Crystal, Space group, Theory, Result
intermetallic Sc₂Rh, Fd3̄m, DFT-r2SCAN, interband ε2 (0.5 eV) 66; interband ε2 (0.75 eV) 53; interband ε2 (1 eV) 52; interband ε2 (1.25 eV) 29; interband ε2 (1.5 eV) 25; interband ε2 (2 eV) 23
Ca4MgGa, C2/c, DFT-r2SCAN, interband ε2 (3 eV) 3.4; interband ε2 (5 eV) 2.9
Pd2Ag3Au2, C2/m, DFT-r2SCAN, interband ε2 (0.5 eV) 64; interband ε2 (0.75 eV) 26; interband ε2 (1 eV) 15; interband ε2 (1.25 eV) 17; interband ε2 (1.5 eV) 17; interband ε2 (2 eV) 13
lanthanum rhodium gallium silicide La₃RhGa₃Si₂, P6̄2m, DFT-r2SCAN, interband ε2 (3 eV) 21; interband ε2 (5 eV) 7.2
La8Rh3IrAu4, R-3m, DFT-r2SCAN, interband ε2 (3 eV) 13; interband ε2 (5 eV) 6.9
intermetallic ScRu₃Al₂, Cmmm, DFT-r2SCAN, interband ε2 (3 eV) 12; interband ε2 (5 eV) 11
calcium palladium zinc silicide Ca₂PdZn₄Si₃, P4̄m2, DFT-r2SCAN, interband ε2 (3 eV) 19; interband ε2 (5 eV) 8.5
silver bismuth tin selenide Ag₃Bi₃SnSe₈, R3̄m, r2SCAN+rVV10, interband ε2 (0.5 eV) 0.00; interband ε2 (0.75 eV) 0.17; interband ε2 (1 eV) 4.6; interband ε2 (1.25 eV) 6.6; interband ε2 (1.5 eV) 5.2; interband ε2 (2 eV) 16
intermetallic Hf₂MnPd, Fm3̄m, DFT-r2SCAN, interband ε2 (3 eV) 13; interband ε2 (5 eV) 8.1
Sc2OsZn, P4/mmm, DFT-r2SCAN, interband ε2 (0.5 eV) 60; interband ε2 (0.75 eV) 18; interband ε2 (1 eV) 7.9; interband ε2 (1.25 eV) 5.5; interband ε2 (1.5 eV) 7.6; interband ε2 (2 eV) 20
Co2NiPd, P4/nmm, DFT-r2SCAN, interband ε2 (0.5 eV) 92; interband ε2 (0.75 eV) 63; interband ε2 (1 eV) 46; interband ε2 (1.25 eV) 31; interband ε2 (1.5 eV) 29; interband ε2 (2 eV) 21
Ni2InSn2, Pmmn, DFT-r2SCAN, interband ε2 (3 eV) 11; interband ε2 (5 eV) 8.9
LuPdIn, P-62m, DFT-r2SCAN, interband ε2 (0.5 eV) 23; interband ε2 (0.75 eV) 27; interband ε2 (1 eV) 30; interband ε2 (1.25 eV) 32; interband ε2 (1.5 eV) 24; interband ε2 (2 eV) 16
intermetallic Mg₂In₂Sn, C2/c, DFT-r2SCAN, interband ε2 (3 eV) 10; interband ε2 (5 eV) 2.2
intermetallic WMo₆, I4/mmm, DFT-r2SCAN, interband ε2 (0.5 eV) 17; interband ε2 (0.75 eV) 20; interband ε2 (1 eV) 20; interband ε2 (1.25 eV) 19; interband ε2 (1.5 eV) 21; interband ε2 (2 eV) 30
intermetallic Ni₅Cu₂Ga, I4/mmm, DFT-r2SCAN, interband ε2 (0.5 eV) 74; interband ε2 (0.75 eV) 73; interband ε2 (1 eV) 59; interband ε2 (1.25 eV) 39; interband ε2 (1.5 eV) 32; interband ε2 (2 eV) 20
palladium chromium sulfide PdCr₂S₄, Fd3̄m, DFT-r2SCAN, interband ε2 (0.5 eV) 42; interband ε2 (0.75 eV) 12; interband ε2 (1 eV) 7.1; interband ε2 (1.25 eV) 5.8; interband ε2 (1.5 eV) 3.9; interband ε2 (2 eV) 5.9
intermetallic LaRh₂Pt, R3̄m, DFT-r2SCAN, interband ε2 (3 eV) 17; interband ε2 (5 eV) 8.3
intermetallic LaPdAg, P6̄2m, DFT-r2SCAN, interband ε2 (0.5 eV) 47; interband ε2 (0.75 eV) 46; interband ε2 (1 eV) 36; interband ε2 (1.25 eV) 28; interband ε2 (1.5 eV) 25; interband ε2 (2 eV) 11
sodium zirconium osmium oxide Na₂ZrOsO₆, Fm3̄m, DFT-r2SCAN, interband ε2 (0.5 eV) 1.2; interband ε2 (0.75 eV) 1.4; interband ε2 (1 eV) 29; interband ε2 (1.25 eV) 7.6; interband ε2 (1.5 eV) 0.85; interband ε2 (2 eV) 0.23
intermetallic La₂Ni₃Rh, R3̄m, DFT-r2SCAN, interband ε2 (0.5 eV) 37; interband ε2 (0.75 eV) 32; interband ε2 (1 eV) 49; interband ε2 (1.25 eV) 49; interband ε2 (1.5 eV) 33; interband ε2 (2 eV) 20
intermetallic Ta₃Pd₂, I4/mmm, DFT-r2SCAN, interband ε2 (3 eV) 21; interband ε2 (5 eV) 13
fluorite-type CuAl₂, -, DFT-r2SCAN, interband ε2 (0.5 eV) 33; interband ε2 (0.75 eV) 12; interband ε2 (1 eV) 4.0; interband ε2 (1.25 eV) 1.9; interband ε2 (1.5 eV) 1.2; interband ε2 (2 eV) 3.8
intermetallic ScZr₁₂Al₃, P4/mmm, DFT-r2SCAN, interband ε2 (3 eV) 16; interband ε2 (5 eV) 6.8
intermetallic Mg₂Pt₂In, C2/c, DFT-r2SCAN, interband ε2 (3 eV) 12; interband ε2 (5 eV) 5.8
CaYPtSi3, Imm2, DFT-r2SCAN, interband ε2 (0.5 eV) 33; interband ε2 (0.75 eV) 21; interband ε2 (1 eV) 16; interband ε2 (1.25 eV) 18; interband ε2 (1.5 eV) 19; interband ε2 (2 eV) 14
intermetallic Nb₅RuPt₄, P4/mmm, DFT-r2SCAN, interband ε2 (3 eV) 19; interband ε2 (5 eV) 14
intermetallic Ti₃Nb₃Ir₂, R32, DFT-r2SCAN, interband ε2 (3 eV) 15; interband ε2 (5 eV) 13
intermetallic MgZrNiRh, F4̄3m, DFT-r2SCAN, interband ε2 (3 eV) 16; interband ε2 (5 eV) 9.1
calcium copper arsenide Ca₂Cu₂As₃, Cmcm, DFT-r2SCAN, interband ε2 (0.5 eV) 36; interband ε2 (0.75 eV) 17; interband ε2 (1 eV) 11; interband ε2 (1.25 eV) 7.5; interband ε2 (1.5 eV) 6.5; interband ε2 (2 eV) 3.7
La₄Sb₂PTe, P2/m, r2SCAN+rVV10, interband ε2 (3 eV) 9.7; interband ε2 (5 eV) 8.1
lanthanum palladium arsenide LaPdAs, P6₃/mmc, DFT-r2SCAN, interband ε2 (3 eV) 12; interband ε2 (5 eV) 7.6